surface-fluorinated bixbyite In2O3(111) (F coverage: 3.4 atoms/nm²), ligand transfer F* + Si(CH3)3(NMe2) → NMe2* + SiF(CH3)3, which hands NMe2 to a top In atom (originally bonded to 3 O and 3 F), lateral cell area of 1.78 nm²
functional: rev-vdW-DF2//r2SCAN+rVV10
remark: r2SCAN+rVV10 missed its lab check on barriers; a higher saddle may lie on the way; includes a rearrangement after desorption; the barrier may be largely the molecule's release from another site
effective activation energy E_a,eff (largest uphill climb from any state to a later one, desorption included): 1.79 eV

β-Ga2O3 (C2/m), Zr on Ga's site, octahedral Ga site, charge +1, no free-carrier scattering, 1e20 defects/cm³
functional: r2SCAN + T-matrix and Boltzmann transport
remark: this method missed its lab check on dopants that give free carriers; the defect's scattering is probably a little low; the longest shear waves are probably too slow
average phonon-defect scattering rate at 1 THz: 0.16 ns⁻¹